Simulation summary

Calculations on Ca3Re2O7 (calcium rhenium oxide) [#139] with GGA-PBEsol yield a lowest q = 0 optical phonon frequency ν_opt (minus sign if imaginary) of -151.9 cm^-1.

Calculations on Ti2MnRh2PdGa2 [#115] with PET-OMat-S (machine-learned potential) yield a lowest q = 0 optical phonon frequency ν_opt (minus sign if imaginary) of 127.8 cm^-1.

Calculations on C9H6FeO8 [#2] (at 0.5 GPa) with r2SCAN+D3(BJ) yield a lowest q = 0 optical phonon frequency ν_opt (minus sign if imaginary) of 38.40 cm^-1.

Calculations on LaCrRh6 intermetallic [#123] with MACE-MPA-0 (machine-learned potential) yield a lowest q = 0 optical phonon frequency ν_opt (minus sign if imaginary) of 69.90 cm^-1.

With r2SCAN+D3(BJ), we obtain for C6H8N2O2 [#14] (at 3 GPa) a lowest q = 0 optical phonon frequency ν_opt (minus sign if imaginary) of 70.19 cm^-1.

Calculations on Hg7Cu intermetallic [#69] with r²SCAN yield a lowest q = 0 optical phonon frequency ν_opt (minus sign if imaginary) of -27.37 cm^-1.

With GGA-PBEsol, we obtain for Pb3Sn3S4Se2 [#156] a lowest q = 0 optical phonon frequency ν_opt (minus sign if imaginary) of 30.52 cm^-1.

With PET-OMat-S (machine-learned potential), we obtain for CdIrSn2 intermetallic [#63] a lowest q = 0 optical phonon frequency ν_opt (minus sign if imaginary) of 62.02 cm^-1.

With GGA-PBEsol, we obtain for LiAgF2 (lithium silver fluoride) [#51] (remark: doubtful: it relaxed to a cell whose proportions differ from the given one's by over 8%) a lowest q = 0 optical phonon frequency ν_opt (minus sign if imaginary) of -203.5 cm^-1.

With PET-MAD-S 1.6 (machine-learned potential), we obtain for KInTe (potassium indium telluride) [#63] a lowest q = 0 optical phonon frequency ν_opt (minus sign if imaginary) of 44.35 cm^-1.

With MACE-MPA-0 (machine-learned potential), we obtain for Ca2MgO3 (calcium magnesium oxide) [#164] a lowest q = 0 optical phonon frequency ν_opt (minus sign if imaginary) of 156.3 cm^-1.

Calculations on Cu3VS3Te [R3m] with r²SCAN yield a lowest q = 0 optical phonon frequency ν_opt (minus sign if imaginary) of 80.56 cm^-1.

Calculations on PbZnTe2 [R3m] with r2SCAN+D3(BJ) yield a lowest q = 0 optical phonon frequency ν_opt (minus sign if imaginary) of 24.54 cm^-1.

Calculations on CoAl2 intermetallic [#225] with GGA-PBEsol yield a lowest q = 0 optical phonon frequency ν_opt (minus sign if imaginary) of 282.8 cm^-1.

With CHGNet 0.3.0 (machine-learned potential), we obtain for Nb2MoO8 (niobium molybdenum oxide) [#35] a lowest q = 0 optical phonon frequency ν_opt (minus sign if imaginary) of -116.0 cm^-1.

Calculations on Y3PSb2 [P-3m1] with GGA-PBEsol yield a lowest q = 0 optical phonon frequency ν_opt (minus sign if imaginary) of 93.25 cm^-1.